| crystal | space group | functional | shear modulus [GPa] | Young's modulus [GPa] |
|---|---|---|---|---|
| tetragonal Pt2Ta3 | I4/mmm, #139 | r²SCAN | 80 | 216 |
| cubic Ru3ZrC | Pm-3m, #221 | r²SCAN | 167 | 417 |
| trigonal La9Si6O26 | P3, #143 | r²SCAN | 49 | 124 |
| orthorhombic Sn2Zn7Mg2TeO16 | C2221, #20 | r²SCAN | 65 | 172 |
| rhombohedral Ti3Sr4GeO12 | R-3m, #166 | r²SCAN | 124 | 306 |
| orthorhombic TiGe2O6 | Pbcn, #60 | r²SCAN | 127 | 322 |
| orthorhombic Zn4Ni4CoGe2 | Immm, #71 | LDA | 55 | 150 |
| Mo2SiSe4S2 | Pc | r²SCAN | 14 | 35 |
| orthorhombic VCrLiO4 | Imma, #74 | r2SCAN+U | 68 | 174 |
| monoclinic Co5Li2O10 | C2/m, #12 | r²SCAN | 49 | 125 |
| tetragonal TiGaKO4 | I-4, #82 | r²SCAN | 12 | 34 |
| cubic SbAs3O6 | P4332, #212 | r2SCAN+rVV10 | 13 | 31 |